Simulation summary

Formula & Symmetry & Theory & Energy of formation [eV per atom] \\
\hline
tetragonal TiNb₂Ni₉ & I4/mmm, no. 139 & r²SCAN & -0.3 \\